Simulation summary

* rhombohedral SrB2S4 in R-3, rhombohedral, +2% (0001) biaxial strain: DSH computed band gap 4.87 eV
* rhombohedral ScSCl in R3m, rhombohedral: rev-vdW-DF2 volume 28.3 Å³/atom